Calculated properties

SrGa2Bi (#123), lattice fixed to that of SrSn2Bi
functional: LAK
density of electronic states g(E) within roughly 0.2 eV on either side of the Fermi level: 0.400 states/eV per atom

Hf4Ru (#87), P = 6 GPa
functional: DFT-LDA
density of electronic states g(E) within roughly 0.2 eV on either side of the Fermi level: 1.053 states/eV per atom

Mg3Pt2Au (#123), (110) in-plane biaxial strain of +1.5%
functional: AM05
density of electronic states g(E) within roughly 0.2 eV on either side of the Fermi level: 0.247 states/eV per atom
E_strained − E_unstrained: 3.884 meV/atom
mean in-plane normal stress in the tension-positive convention: 2.506 GPa

TaZr2 (#65)
functional: HSE
density of electronic states g(E) within roughly 0.2 eV on either side of the Fermi level: 1.469 states/eV per atom

RbCd4P2Bi (R-3m)
functional: GGA-PBEsol
density of electronic states g(E) within roughly 0.2 eV on either side of the Fermi level: 0.146 states/eV per atom

CdAu2Al (#123)
functional: r2SCAN+SOC
density of electronic states g(E) within roughly 0.2 eV on either side of the Fermi level: 0.255 states/eV per atom
mean Fermi speed: 11.70 10⁵ m/s

Mg2PtPd (#123)
functional: WC+SOC
density of electronic states g(E) within roughly 0.2 eV on either side of the Fermi level: 0.228 states/eV per atom
mean Fermi speed: 10.32 10⁵ m/s

InSn (P4/mmm), at 3 GPa
functional: r²SCAN
density of electronic states g(E) within roughly 0.2 eV on either side of the Fermi level: 0.467 states/eV per atom
mean Fermi speed: 12.51 10⁵ m/s

Hf2V2C3N (Pmmm)
functional: MS-PBEl
density of electronic states g(E) within roughly 0.2 eV on either side of the Fermi level: 0.368 states/eV per atom

BaInGe (P3m1)
functional: WC
density of electronic states g(E) within roughly 0.2 eV on either side of the Fermi level: 0.485 states/eV per atom
mean Fermi speed: 5.298 10⁵ m/s

Pt2CuAl (P4/mmm)
functional: r²SCAN
density of electronic states g(E) within roughly 0.2 eV on either side of the Fermi level: 0.182 states/eV per atom
mean Fermi speed: 6.454 10⁵ m/s

SrIrRhO6 (#149)
functional: r²SCAN
density of electronic states g(E) within roughly 0.2 eV on either side of the Fermi level: 0.460 states/eV per atom
spin polarization near E_F: 78.10 %
C11: 147.7 GPa
C12: 197.6 GPa
C13: 62.92 GPa
C33: 97.09 GPa